DFT results

Calculations on GaHgInTe4 in I-4, tetragonal (+0.75% isotropic strain within the (001) plane) with DFT (PBE) yield a calculated smallest direct gap of 0.605 eV.

With hybrid DFT (HSE06), we obtain for a sheet of Ge2SbScSe5 (+1% biaxial strain in its plane) a calculated smallest direct gap of 0.949 eV.

With B3LYP, we obtain for HgS2Sn in P-6m2, hexagonal a calculated smallest direct gap of 1.095 eV.

Calculations on O6Sn5Zn in P4mm, tetragonal with HSE06@PBE yield a calculated smallest direct gap of 2.079 eV.